Q: What does r2SCAN give for interstitial F in a stack of monoclinic HfO2(010) between TiN(001) electrodes with 7.5 extra O per nm² (within the electrode, d = 2.4 Å from interface 1, 9.4×10¹³ cm^-2) (remark: one site in one model; the defect moves or rebonds away from this site; includes a wider rearrangement of the stack; not checked against measurements)?
A: The E_form (EF = electrode Fermi level, μ referenced to molecular F2) is -1.20 eV.